According to r2SCAN + spin-orbit coupling, monoclinic LuBiO4 (C2/c) (remark: The undoped crystal's own electrons and holes change the coefficient by 10 μV/K or more up to 10¹⁹ per cm³ at 900 K, and the second set's often at heavier doping and lower temperature too. Those values, of which some even have their sign reversed, hang on the gap, and on giving electrons and holes the same relaxation time. r2SCAN usually makes a gap too narrow. HSE06 gives these bands a gap of 2.07 eV) has a Seebeck coefficient α (undoped, direction of maximum σ, T = 600 K) of -694 uV/K, a Seebeck coefficient α (undoped, direction of maximum σ, T = 900 K) of -488 uV/K, a thermopower S at 600 K (undoped, direction of second-highest electrical conductivity) of -796 uV/K, a thermopower S at 900 K (undoped, direction of second-highest electrical conductivity) of -513 uV/K, an intrinsic S at T = 600 K along the principal axis with the smallest σ of -728 uV/K and an intrinsic S at T = 900 K along the principal axis with the smallest σ of -503 uV/K.

At the HSE06 + spin-orbit coupling level, tetragonal Hf2ZrPt4Sb4 (I-42m) shows an intrinsic S_aa(900 K) of 50 uV/K and an undoped c-axis Seebeck coefficient at 900 K of -101 uV/K.

According to HSE06 + spin-orbit coupling, rhombohedral Tl3SbS3 (R3m) has an intrinsic S_aa(900 K) of -334 uV/K and an undoped c-axis Seebeck coefficient at 900 K of -356 uV/K.

According to HSE06 + spin-orbit coupling, NaCl-type yttrium phosphide has an undoped Seebeck coefficient at 300 K of -9 uV/K, an undoped Seebeck coefficient at 600 K of -16 uV/K and an undoped Seebeck coefficient at 900 K of -21 uV/K.

At the HSE06 + spin-orbit coupling level, K5CuSb2 (R-3m) shows an intrinsic S_aa(900 K) of -679 uV/K and an undoped c-axis Seebeck coefficient at 900 K of -729 uV/K.

At the r2SCAN + spin-orbit coupling level, tetragonal CuMg2InS4 (I-42m) shows an undoped Seebeck coefficient at 900 K of -726 uV/K.

According to HSE06 + spin-orbit coupling, trigonal WMoSe4 (P-3m1) has an undoped Seebeck coefficient at 900 K of 33 uV/K.

At the r2SCAN + spin-orbit coupling level, monoclinic La3AgO6 (P2/m) (remark: The undoped crystal's own electrons and holes change the coefficient by 10 μV/K or more up to 10¹⁸ per cm³ at 900 K, and the second set's often at heavier doping and lower temperature too. Those values hang on the gap, and on giving electrons and holes the same relaxation time. r2SCAN usually makes a gap too narrow. HSE06 gives these bands a gap of 2.47 eV) shows a Seebeck coefficient α (undoped, direction of maximum σ, T = 900 K) of -671 uV/K, a thermopower S at 900 K (undoped, direction of second-highest electrical conductivity) of -164 uV/K and an intrinsic S at T = 900 K along the principal axis with the smallest σ of 683 uV/K.

At the HSE06 + spin-orbit coupling level, monoclinic Be2Sn2As3P (C2) shows a Seebeck coefficient α (undoped, direction of maximum σ, T = 600 K) of -75 uV/K, a Seebeck coefficient α (undoped, direction of maximum σ, T = 900 K) of -52 uV/K, a thermopower S at 600 K (undoped, direction of second-highest electrical conductivity) of -192 uV/K, a thermopower S at 900 K (undoped, direction of second-highest electrical conductivity) of -120 uV/K, an intrinsic S at T = 600 K along the principal axis with the smallest σ of 575 uV/K and an intrinsic S at T = 900 K along the principal axis with the smallest σ of 402 uV/K.

According to r2SCAN + spin-orbit coupling, Hf2N2Se (P63/mmc) (remark: The undoped crystal's own electrons and holes change the coefficient by 10 μV/K or more up to 10¹⁸ per cm³ at 900 K, and the second set's often at heavier doping and lower temperature too. Those values hang on the gap, and on giving electrons and holes the same relaxation time. r2SCAN usually makes a gap too narrow. HSE06 gives these bands a gap of 1.42 eV) has an intrinsic S_aa(600 K) of -252 uV/K, an intrinsic S_aa(900 K) of -186 uV/K, an undoped c-axis Seebeck coefficient at 600 K of 254 uV/K and an undoped c-axis Seebeck coefficient at 900 K of 121 uV/K.

At the r2SCAN + spin-orbit coupling level, AgInSe2 (Pna21) (remark: The undoped crystal's own electrons and holes change the coefficient by 10 μV/K or more up to 10¹⁸ per cm³ at 600 K and up to 10¹⁹ at 900 K, and the second set's often at heavier doping and lower temperature too. Those values, of which some even have their sign reversed, hang on the gap, and on giving electrons and holes the same relaxation time. r2SCAN usually makes a gap too narrow. HSE06 gives these bands a gap of 0.99 eV) shows an undoped Seebeck coefficient at 300 K of -658 uV/K, an undoped Seebeck coefficient at 600 K of -347 uV/K and an undoped Seebeck coefficient at 900 K of -240 uV/K.

At the HSE06 + spin-orbit coupling level, tetragonal CuGa2AsTe2 (I-4m2) shows an intrinsic S_aa(600 K) of -415 uV/K, an intrinsic S_aa(900 K) of -300 uV/K, an undoped c-axis Seebeck coefficient at 600 K of -427 uV/K and an undoped c-axis Seebeck coefficient at 900 K of -272 uV/K.